Calculations on an O atom (bonded to 2 In and 1 Ga; 2.80 Å from the defect) at an O vacancy holding one H (charge -1; as H on metal; the missing O was bonded to 2 Ga and 1 Zn; nearest metals In at 2.0 Å, In at 2.1 Å, In at 2.4 Å, Ga at 2.8 Å and Ga at 3.5 Å) in am-InGaZnO4 with HSE06 on r2SCAN geometries (remark: such values missed their lab check; a learned potential made the glass; it may ionize in a larger cell; metals trap two of the electrons, and in HSE06 such forms are almost never as stable as charge +1) yield a ¹⁷O quadrupole coupling C_Q (eQV_zz/h) of 5.96 MHz.